Simulation summary

At the r²SCAN level, Yb3Ni7B2 (ytterbium nickel boride) (P63/mmc) shows an orbital-resolved DOS at EF for Yb 5d (eV⁻¹ per Yb atom) of 0.27, an orbital-resolved DOS at EF for Yb 4f (eV⁻¹ per Yb atom) of 3.56, an orbital-resolved DOS at EF for Ni 3d (eV⁻¹ per Ni atom) of 0.30 and an orbital-resolved DOS at EF for B 2p (eV⁻¹ per B atom) of 0.17.